Simulation summary

C2H6 on θ = 0.25 ML O (fcc hollows, 2×2) on Ir(111), undissociated, 0.98 molecules/nm²; r²SCAN+rVV10 (remark: not checked against measurements); electronic adsorption energy ΔE_ads, exothermic negative -0.47 eV
Ga-doped wurtzite Al0.75Sc0.25N with Ga on 8.33% of cation sites, (0001) film, equibiaxial strain -3%, one SQS realization, cell contents Al32Sc12Ga4N48; r²SCAN+rVV10 (remark: not checked against measurements); static relative permittivity εr normal to c at constant strain 8.91; c-axis static dielectric constant, strain-clamped 10.64
a free-standing (001) film of 6 cation layers cut from monoclinic (P21/c) ZrO2, with 1 × (O added as a peroxide) on each face per 27 Å² cell; r²SCAN+rVV10 (remark: not checked against measurements); layer-averaged bond length for cation layer 1 (layer 1 outermost, both faces averaged) 2.120 Å; layer-averaged bond length for cation layer 2 (layer 1 outermost, both faces averaged) 2.136 Å; layer-averaged bond length for cation layer 3 (layer 1 outermost, both faces averaged) 2.138 Å
amorphous InGaZnO_x (In/Ga/Zn molar ratio 2/1/2), Zn atom (bonded to 3 O; to 4 O without the defect; 2.66 Å from the defect) at an O vacancy (charge +2; the missing O was bonded to 1 In and 3 Zn; nearest metals Zn at 1.8 Å, Zn at 2.7 Å, In at 3.1 Å, Zn at 3.5 Å and Ga at 3.6 Å); r²SCAN (remark: such values missed their lab check; a learned potential made the glass; includes a lasting rearrangement of the glass); ⁶⁷Zn NMR quadrupolar coupling parameter C_Q 47.4 MHz; ηQ 0.75
gaseous WO2(NH2)2, name: diamidodioxotungsten; ωB97X-D3(BJ); distance from central W to ligand O 1.707 Å; distance from central W to ligand N 1.948 Å; N–W–N angle 112 degrees; θ(N–W–O) 108 degrees; O–W–O angle 114 degrees
amorphous phase of InGaZnO4 (3 K/ps quench), O atom (bonded to 1 In, 1 Ga and 1 Zn; 3.76 Å from the defect) at an O vacancy (charge +2; the missing O was bonded to 2 In, 1 Ga and 1 Zn; nearest metals Zn at 2.0 Å, In at 2.4 Å, Ga at 2.6 Å, In at 2.8 Å and Zn at 3.2 Å); LAK on r²SCAN geometries (remark: such values missed their lab check; a learned potential made the glass; the sign means little, as η is near 1); ¹⁷O quadrupole coupling C_Q (eQV_zz/h) -3.28 MHz
gas-phase dissociation InH3(NMe3) → InH2(NMe3) + H; B2GP-PLYP-D3(BJ)//ωB97X-D3(BJ) (remark: not checked against measurements); energy required to break the bond at T = 0 K 3.11 eV
SiMe3(OEt) adsorbed on TiN(111), with a full layer of O in the places of the next N, and H on one O in three, undissociated, 1.08 molecules/nm²; rev-vdW-DF2 (remark: not checked against measurements; an idealized termination); electronic adsorption energy ΔE_ads, exothermic negative -0.92 eV
clean W(110), reaction [CHO2]* + HfCp(NMe2)3 → NMe2* + [CHO2]Hf(C5H5)(NMe2)2* (HfCp(NMe2)3 = (cyclopentadienyl)tris(dimethylamido)hafnium) at a full inhibitor layer of HCOOH (bound by HCOOH → CHO2* + ½ H2; 7.4 per nm²), less one molecule per cell,, 1.48 nm² supercell, gas pressure 10 Pa; transition-state theory on optB88-vdW//r²SCAN+rVV10 (remark: not checked against measurements; an unconfirmed saddle; with estimated vibrations); log10 of the net rate per site in s⁻¹ at 150 °C, ignoring competing reactions -26.0; log10 of the net rate per site in s⁻¹ at 250 °C, ignoring competing reactions -22.4; log10 of the net rate per site in s⁻¹ at 350 °C, ignoring competing reactions -19.9
gaseous La(NH2), name: amidolanthanum; ωB97X-D3(BJ); La partial atomic charge (Hirshfeld) 0.26 e; amido ligand charge (Hirshfeld) -0.26 e
Si dangling bond back-bonded to three Si atoms near the interface of a Si(001)/SiO2/HfO2 stack, 0.6 Å into the Si from interface 4, the lower (001) face of Si against SiO2, total charge 0, reaction: Si• + H2 → Si-H + H; HSE06 + transition-state theory with a kT/h prefactor (remark: one path at one site in one model; the released atom ends up bonded, not free; an end point may not be fully relaxed; more than one step, with one saddle converged; this method missed its lab check); log10 of the ZPE-corrected forward rate constant in s⁻¹ at 125 °C 1.8; log10 of the ZPE-corrected forward rate constant in s⁻¹ at 400 °C 6.6
a-Al2O3 slab with 7.2 surface OH per nm², reaction O-H* + MoO2Br2 → O-MoOBr2(OH)*, 1.11 nm² supercell, gas pressure 10 Pa; transition-state theory on rev-vdW-DF2//r²SCAN+rVV10 (remark: this method missed its lab check on sticking probabilities; includes a surface proton's move; one patch of a glass that a learned potential made; the slab has a lower form; with estimated vibrations); log k (base 10, k in s⁻¹) for the surface reaction from the adsorbed state at 250 °C 5.6
Ru (P63/mmc), Ti substituting for Ru at an ⟨a⟩-type edge dislocation on the prismatic plane, 1/3⟨11-20⟩(1-100) slip system, line direction ξ = [0001], 1 defect per 8.5 Å of line length; PBEsol (remark: the same calculation in r2SCAN missed its lab check in other metals); segregation energy to the dislocation, sign chosen so that positive means attraction 1.15 eV
the reaction Al(C2H5)I2* → AlI2* + C2H5* on Al-terminated γ-TiAl(110); r²SCAN+rVV10//rev-vdW-DF2 (remark: this method puts whole depositions too far uphill; the slab's lower magnetic state isn't used); surface reaction energy ΔE, each adsorbate in its own cell 0.18 eV
amorphous InGaZnO_x (In/Ga/Zn molar ratio 3/1/2), O atom (bonded to 3 In and 1 Zn at 2.12 to 2.24 Å), defect-free quenched configuration #7; r²SCAN (remark: such values missed their lab check; a learned potential made the glass); ¹⁷O quadrupole coupling C_Q (eQV_zz/h) -3.02 MHz; ηQ 0.59
ZB InP, point defect Y_In, charge state q = 0; r²SCAN; off-centre shift of yttrium relative to the lattice site 0.01 Å